Computed values

With SevenNet-l3i5 (machine-learned potential), we obtain for LaNO<sub>2</sub>Ti (Pmma, No. 51) a cell volume per atom of 13 Å³/atom.